Formula & Space group & System & measured & Theory & Remark & Result \\
\hline
Ga$_{3}$PAs$_{2}$ & Imm2 & - & - & PBE0@PBE & - & theoretical lowest direct band-gap energy E$_{dir}$ 2.366 eV \\
HfSnO4 & P-4m2 & - & - & DFT-PBE & doubtful: it includes the strain energy of another functional's geometry & formation enthalpy -2.44 eV atom⁻¹ \\
ScNbCo$_{2}$Sn$_{2}$ & R3m & - & - & PET-OMat-S (machine-learned potential) & without LO-TO splitting & highest-frequency Γ mode without LO–TO splitting 245 cm-1 \\
ordered ZrS$_{1.5}$Te$_{0.5}$ & Pmn2$_{1}$ & (010) in-plane biaxial strain of -1% & - & DFT (LDA) & - & theoretical bandgap 0.00 eV \\
AlBNP & P-6m2 & (0001) in-plane biaxial strain of -2% & - & PBE+D3(BJ) & - & elastic strain energy 22.53 meV atom⁻¹; average of the two in-plane principal stresses (tension taken as positive) -13.45 GPa \\
2H-MoSSe & - & - & - & GFN1-xTB (tight binding) & doubtful: it relaxed to a cell whose proportions differ from the given one's by over 8% & average volume per atom 18.9 A^3/atom \\
Pt$_{7}$NiGe$_{2}$Si$_{6}$ & Pm & - & - & SevenNet-0 (machine-learned potential) & - & average volume per atom 15.4 A^3/atom \\
CaHfTa$_{2}$O$_{8}$ & P2 & ε_[001] = -2.4%, uniaxial & - & optB88-vdW & - & theoretical bandgap 4.04 eV \\
GaVC2 & P3m1, no. 156 & +4.5% axial strain in the [0001] direction & - & SevenNet-l3i5 (machine-learned potential) & - & average volume per atom 12.0 A^3/atom \\
Y$_{3}$AlO$_{6}$ & Cm & +2.25% shear, axes [100] and [010] & - & DFT-PBEsol & - & theoretical bandgap 3.19 eV \\
ordered Ga$_{0.25}$Al$_{0.75}$As & Amm2 & ε_[100] = +3%, uniaxial & unstrained Ga0.25Al0.75As (alloy, F-43m): smallest direct gap 2.42 eV (300 K, Schottky barrier photoresponse) & DFT (LDA) & - & theoretical lowest direct band-gap energy E$_{dir}$ 0.729 eV \\
TiSiC2 & P3m1 & - & - & DFT-r2SCAN & doubtful: it includes the strain energy of another functional's geometry & formation enthalpy -0.24 eV atom⁻¹ \\
NbW2MoSe8 & Pmm2 & - & - & r²SCAN+rVV10 & doubtful: it includes the strain energy of another functional's geometry & formation enthalpy -0.73 eV atom⁻¹ \\
RuNi$_{3}$Si$_{8}$ & Cmmm & - & - & rev-vdW-DF2 & - & average DOS within approximately ±0.4 eV of the Fermi level 0.239 states/eV per atom \\
FeCo$_{2}$Ni & I4/mmm & - & - & DFT-PBE & - & average DOS within approximately ±0.2 eV of the Fermi level 0.989 states/eV per atom; average v$_{F}$ 3.055 10⁵ m/s; spin polarization near the Fermi level -69.00 %; maximum local spin moment 2.602 μ_B \\
C15 YAl$_{2}$ & - & - & - & DFT-PBEsol & - & softest optical mode frequency at q = 0 (negative if unstable) 159.1 cm-1 \\
RbKBrI & P4/mmm & - & - & PET-OMAD-S (machine-learned potential) & - & bulk elastic modulus 12 GPa \\
HfSnN$_{2}$Cl$_{2}$ & - & freestanding sheet & - & DFT-PBEsol & - & mean nearest-neighbour (NN) spacing 2.309 Å; separation of the outermost nuclei along the surface normal 6.549 Å; cell length a 3.511 Å; ⟨d$_{NN}$⟩ (Sn site, 4-fold coordination) 2.161 Å \\
fcc Nb & - & - & - & AM05 & doubtful: the cell is unstable against strain in DFT & elastic stiffness coefficient c$_{11}$ -22.62 GPa; elastic stiffness coefficient c$_{12}$ 279.2 GPa; elastic stiffness coefficient c$_{44}$ -58.44 GPa \\
NbWS4 & - & sheet, +2.4% biaxial strain in its plane & - & r²SCAN+SOC & - & work function Φ 6.13 eV \\
Co$_{5}$Cu & P-3m1 & (0001) in-plane biaxial strain of +0.8% & - & DFT-PBE & - & cell length a 2.513 Å; c-axis lattice parameter 12.27 Å; crystal density 8.864 g/cm³; mean nearest-neighbour (NN) spacing 2.471 Å; shortest Cu–neighbor distance in the first coordination shell 2.513 Å; longest Cu bond length in the first coordination shell 2.574 Å \\
ordered Hf$_{0.25}$Zr$_{0.75}$O$_{2}$ & Pmm2 & (100) in-plane biaxial strain of +1.6% & - & DFT-PBE & - & elastic strain energy 4.087 meV atom⁻¹; average of the two in-plane principal stresses (tension taken as positive) 3.376 GPa \\
WRuSi & P-62m & - & - & DFT-PBE & - & Fermi-level density of states 1.135 states/eV per atom \\
TiTaCSi & R3m & - & - & SevenNet-0 (machine-learned potential) & - & average volume per atom 13.4 A^3/atom \\